First-principles data

According to r2SCAN+rVV10, a free-standing (001) slab of polar orthorhombic (Pca21) Hf0.5Zr0.5O2 with 7 cation layers (adsorbate-free, polar axis c, Hf and Zr ordered in alternate layers, +/− faces defined by the as-cleaved polarization) (remark: not checked against measurements; the film left that phase as it relaxed, and what it became depends on the search) has an excess stress per surface in the direction of the 5.04 Å cell edge (positive values tensile) of 0.50 N/m, a surface excess stress per side of the slab, at right angles to the 5.04 Å cell axis (negative if compressive) of 4.58 N/m and a magnitude of the shear component of the excess stress per face along the 5.04 Å axis of 0.21 N/m.